DFT results

According to HSE12s, ordered Cd0.25Zn0.75S0.75Te0.25(010) surface [#8] (t_film = 9.9 Å) has a computed band gap of 2.74 eV.
According to PET-OMat-S (machine-learned potential), Au3Sn2 [#43] has a bulk modulus of 81 GPa.
According to PBEsol, BaCuZn2(11-20) surface [#166] (t_film = 4.3 Å) has a surface energy of 0.83 J/m2.
According to HSE06, a (010) slab of TiRh2 (≈12-Å-thick layer) has a density of states within about 0.2 eV of the Fermi level of 0.591 states/eV per atom.
According to PBEsol, Tl2TeCl4Br2 [I4/m] has an electron effective mass of 0.72 m_e.
At the HSE06 level, FrGaS2(001) surface [#15] (t_film = 10.9 Å) shows an electron affinity of 2.22 eV.
At the HISS level, the point defect Pb_In (6-fold site) in indium monoselenide [#59] (1 out of 12) shows a density of states within about 0.4 eV of the Fermi level of 0.129 states/eV per atom.
At the PBEsol+DMFT level, Ni7Zn3 [#12] shows a largest lasting moment of a d shell in the paramagnet of 0.231 μB, a largest instantaneous moment of a d shell of 0.993 μB and a mass enhancement of the quasiparticles of 1.855.
According to B1WC, CdHg2C3N6 [C2/m] (remark: doubtful: it includes the strain energy of another functional's geometry) has an energy of mixing from CdCN2 and HgCN2 in the R-3m structure of -0.235 meV/atom.
According to TASK, ordered In0.5Al0.5Se(001) surface [#15] (t_film = 7.4 Å) has an ionization potential of 5.32 eV.
At the HSE06 level, a neutral Y vacancy in Ba3YSb3 [C2/c] (28-atom cell, from the pure elements) (remark: doubtful: it includes the strain energy of another functional's geometry) shows a formation energy of 4.97 eV.
At the PBEsol level, the point defect Lu_La in BaLa2MnS5 [#140] (1 out of 8) (remark: not the ground state) shows a net spin moment of the cell of 20 μB and a largest spin moment on one atom of 3.825 μB.
According to BEEF-vdW, Sc2InN(10-10) surface [#194] (t_film = 14.0 Å) has a work function of 3.49 eV.
According to HSE06, the point defect Li_Rh in L12 TaRh3 (1 out of 24) has a substitution energy of 1.50 eV.
According to PBEsol, HfWO5 [#1] (remark: doubtful: it relaxed to a cell whose proportions differ from the given one's by over 8%) has a computed band gap of 0.70 eV.
At the r2SCAN level, the point defect Nb_Co in delafossite PdCoO2 [#166] (1 out of 7) (remark: doubtful: the average over energy may be far from the value at the Fermi level itself, and can even change the other way) shows a density of states within about 0.4 eV of the Fermi level of 0.364 states/eV per atom.
At the PBEsol level, ordered Cs0.75Rb0.25Hg [#1] shows a formation energy of -0.22 eV/atom.
According to MACE-MPA-0 (machine-learned potential), Mg2Y3Sc [#123] has a shear modulus (Hill average) of 22.80 GPa, a Young's modulus (Hill average) of 57.90 GPa, an elastic constant C11 of 60.34 GPa, an elastic constant C12 of 24.87 GPa, an elastic constant C13 of 38.53 GPa and an elastic constant C33 of 54.66 GPa.
At the PBEsol level, the point defect Ge_Si (next to 3 Hf and 6 Pt) in ScHfPt4Si2 [#38] (x_Ge = 12.5%) shows a density of states within about 0.4 eV of the Fermi level of 0.335 states/eV per atom.
At the PBEsol level, a neutral C vacancy (next to 3 Ti and 3 Zr) in Zr2WTi2C5 [R3m] (40-atom cell) shows a density of states within about 0.4 eV of the Fermi level of 0.312 states/eV per atom.
At the HSE06 level, a sheet of Sc2Se3 shows an electron affinity of 4.63 eV.
According to MACE-MPA-0 (machine-learned potential), VCu8 [I4/mmm] (remark: not the ground state) has a volume of 12.4 Å³/atom.
At the SCAN+rVV10 level, As substituting for O (next to 1 Fe) in Sr4FeSbO8 [Cmmm] (1 in 16) (remark: not the ground state) shows a net spin moment of the cell of 9 μB and a largest spin moment on one atom of 4.072 μB.
At the r2SCAN level, Zr2CuAu3 [#99] shows a density of states within about 0.4 eV of the Fermi level of 0.502 states/eV per atom.
At the HISS level, a sheet of Pt3Se4Te2 shows a computed widest gap near the Fermi level of 1.799 eV and a computed gap between filled and empty levels of 1.799 eV.
According to PET-OMat-S (machine-learned potential), V3W3Cr2(010) surface [#71] (t_film = 6.4 Å) has a surface energy of 2.98 J/m2.
According to HSE06, the point defect V_Ni (q = 0) in PdNi2Se2 [#12] (cell size N_atoms = 40) has a density of states within about 0.4 eV of the Fermi level of 0.500 states/eV per atom.
According to PET-OMAD-S (machine-learned potential), the point defect Cd_Al in Y3Zn9Al2 [#12] (1 out of 4) has a substitution energy of 0.31 eV.
According to rVV10, the point defect V_Cd (q = 0) in ordered Cd0.5Hg0.5Te [#14] (pure-element reservoirs, 32-atom supercell) has a formation energy of 2.02 eV.
At the HSE06 level, the point defect Hg_In (11-fold site) in ScAuIn5 [#123] (1 out of 20) (remark: doubtful) shows a substitution energy of -0.19 eV.
According to r2SCAN, the (001) surface of MnPt6Ni5 [P2/m] (6.5 Å film) has a magnetic moment of 0.96 μB/atom.
At the PBEsol level, Co2Pt2NiRh2 [#6] shows a mean distance from Ni to its 12 nearest neighbours of 2.597 Å and a mean distance from Rh to its 12 nearest neighbours of 2.653 Å.